Simulation summary

| Compound | Symmetry | Method | Result |
|---|---|---|---|
| PdRu2W | P4/mmm | GGA-PBEsol | orientationally averaged ρλ figure of merit 9.477 10⁻¹⁶ Ω m²; ρλ figure of merit for basal-plane transport 8.755 10⁻¹⁶ Ω m²; ρ × λ parallel to the c axis 11.35 10⁻¹⁶ Ω m²; Hill-averaged Poisson ratio 0.260; polycrystalline longitudinal sound velocity 6.192 km s⁻¹; transverse sound velocity vt of the polycrystalline aggregate 3.527 km s⁻¹ |
| MoV2 | P-3m1 | GGA-PBEsol | orientationally averaged ρλ figure of merit 5.926 10⁻¹⁶ Ω m²; ρλ figure of merit for basal-plane transport 5.637 10⁻¹⁶ Ω m²; ρ × λ parallel to the c axis 6.605 10⁻¹⁶ Ω m²; Hill-averaged Poisson ratio 0.369; polycrystalline longitudinal sound velocity 6.231 km s⁻¹; transverse sound velocity vt of the polycrystalline aggregate 2.842 km s⁻¹ |
| NiHfTi2 | P4/mmm | GGA-PBEsol | orientationally averaged ρλ figure of merit 11.53 10⁻¹⁶ Ω m²; ρλ figure of merit for basal-plane transport 11.34 10⁻¹⁶ Ω m²; ρ × λ parallel to the c axis 11.92 10⁻¹⁶ Ω m²; Hill-averaged Poisson ratio 0.305; polycrystalline longitudinal sound velocity 4.997 km s⁻¹; transverse sound velocity vt of the polycrystalline aggregate 2.648 km s⁻¹ |
| SnZnAg2 | I-4m2 | GGA-PBEsol | orientationally averaged ρλ figure of merit 9.471 10⁻¹⁶ Ω m²; ρλ figure of merit for basal-plane transport 9.384 10⁻¹⁶ Ω m²; Hill-averaged Poisson ratio 0.445; polycrystalline longitudinal sound velocity 3.346 km s⁻¹; transverse sound velocity vt of the polycrystalline aggregate 1.054 km s⁻¹; Debye temperature derived from elastic moduli 136.6 K |